BeSiAs2 in Pna21 by HSE06 -> density 4.116 g/cm³, mean distance to the nearest neighbour 2.274 Å, lattice constant a 6.488 Å, lattice constant b 7.504 Å, lattice constant c 6.196 Å, mean distance from the As site to its 4 nearest neighbours 2.306 Å
B1 GeC by r²SCAN -> density 6.848 g/cm³, mean distance to the nearest neighbour 2.173 Å, lattice constant a 4.346 Å, shortest distance from Ge to another atom 2.173 Å
Au₅Si in P6̄2m by PBEsol -> density 16.79 g/cm³, mean distance to the nearest neighbour 2.830 Å, lattice constant a 4.953 Å, lattice constant c 4.714 Å, mean distance from the Au site to its 12 nearest neighbours 2.871 Å
HfNbV₂N₄ in P3m1 by r²SCAN -> density 9.056 g/cm³, mean distance to the nearest neighbour 2.128 Å, lattice constant a 2.917 Å, lattice constant c 10.68 Å, mean distance from the V site to its 6 nearest neighbours 2.101 Å
VMnZn in I4mm by r²SCAN -> density 7.627 g/cm³, mean distance to the nearest neighbour 2.443 Å, lattice constant a 2.966 Å, lattice constant c 8.476 Å, mean distance from the Zn site to its 14 nearest neighbours 2.726 Å
Na₃Ca₃P₂Sb in P6̄2m by r²SCAN -> density 2.800 g/cm³, mean distance to the nearest neighbour 2.969 Å, lattice constant a 7.573 Å, lattice constant c 4.454 Å, mean distance from the Ca site to its 7 nearest neighbours 3.203 Å
PdCuGa4 in P4/mmm by r²SCAN -> density 7.495 g/cm³, mean distance to the nearest neighbour 2.506 Å, lattice constant a 4.133 Å, lattice constant c 5.823 Å, mean distance from the Pd site to its 8 nearest neighbours 2.560 Å
YGaTe3 in Cmc21 by r2SCAN+D3(BJ) -> density 5.286 g/cm³, mean distance to the nearest neighbour 2.703 Å, lattice constant a 4.257 Å, lattice constant b 22.57 Å, lattice constant c 7.081 Å, mean distance from the Y site to its 6 nearest neighbours 3.062 Å
Ba₂CrSbSO₅ in I4mm by r²SCAN -> density 6.292 g/cm³, mean distance to the nearest neighbour 2.222 Å, lattice constant a 5.791 Å, lattice constant c 8.822 Å, mean distance from the Sb site to its 5 nearest neighbours 2.015 Å
ZrSc₂Fe₃Pt₆ in C2/m by r²SCAN -> density 13.62 g/cm³, mean distance to the nearest neighbour 2.776 Å, lattice constant a 9.580 Å, lattice constant b 5.651 Å, lattice constant c 6.845 Å, β of the conventional cell 91.73 °
TiNb₅N₆ in R32 by r²SCAN -> density 7.742 g/cm³, mean distance to the nearest neighbour 2.206 Å, lattice constant a 5.097 Å, lattice constant c 17.06 Å, mean distance from the Ti site to its 6 nearest neighbours 2.206 Å
In₄AlN₂Sb₃ in R3m by r²SCAN -> density 5.783 g/cm³, mean distance to the nearest neighbour 2.368 Å, lattice constant a 4.095 Å, lattice constant c 52.16 Å, mean distance from the Sb site to its 4 nearest neighbours 2.732 Å
Zr₂Te₄SeS in Pm by r2SCAN+D3(BJ) -> density 6.165 g/cm³, mean distance to the nearest neighbour 2.690 Å, lattice constant a 5.627 Å, lattice constant b 3.881 Å, lattice constant c 10.07 Å, β of the conventional cell 99.92 °
TiTaNbAl in F4̄3m by r²SCAN -> density 8.478 g/cm³, mean distance to the nearest neighbour 2.810 Å, lattice constant a 6.489 Å, mean distance from the Nb site to its 8 nearest neighbours 2.810 Å
Cu₅NiSn₃Sb₃ in R3 by r²SCAN -> density 8.152 g/cm³, mean distance to the nearest neighbour 2.566 Å, lattice constant a 7.150 Å, lattice constant c 15.15 Å, mean distance from Ni to its 8 nearest neighbours 2.612 Å, mean distance from Cu to its 8 nearest neighbours 2.664 Å
Y₂Ni₂In in Immm by r²SCAN -> density 6.827 g/cm³, mean distance to the nearest neighbour 2.649 Å, lattice constant a 4.325 Å, lattice constant b 5.628 Å, lattice constant c 8.193 Å, mean distance from the Ni site to its 10 nearest neighbours 2.882 Å